DFT results

## Cd3Al3Sb3SO2 in Cm
DFT-LDA results
remark: doubtful: it includes the strain energy of another functional's geometry
formation energy: -0.66 eV/atom

## zinc-blende HgSe
HSE06 hybrid DFT results
calculated band gap: 0.00 eV
experiment: band gap 0.0 eV (zero-gap material)

## α′-Ag3In in Pm-3m, +1.8% shear strain between [110] and [001]
r2SCAN meta-GGA results
density of states within about 0.2 eV of the Fermi level: 0.290 states/eV per atom
mean Fermi velocity: 12.67 10⁵ m/s
energy relative to the unstrained cell: -0.012 meV/atom
shear stress: 0.246 GPa

## BaRh3B2 in P6/mmm
HSE06 hybrid DFT results
elastic constant C33: 425.2 GPa
elastic constant C44: 86.80 GPa
Poisson's ratio (Hill average): 0.267
longitudinal speed of sound in a polycrystal: 5.986 km/s
transverse speed of sound in a polycrystal: 3.375 km/s
elastic Debye temperature: 465.4 K